Computed values

Task: estimate the HSE06 hybrid DFT result for Ca on La's site next to Ca on La's site in rhombohedral LaAlO3 (R-3c) (remark: the host may rearrange around Ca_La–Ca_La(0)).
Answer: spin magnetic moment in the 0 charge state 0 μ_B

Q: What does HSE06 hybrid DFT give for an oxygen divacancy (Vac_O–Vac_O) in theta-Al₂O₃ (C2/m, No. 12)?
A: The spin magnetic moment in the +2 charge state is 0 μ_B, the spin magnetic moment in the 0 charge state is 0 μ_B and the spin magnetic moment in the -1 charge state is 1 μ_B.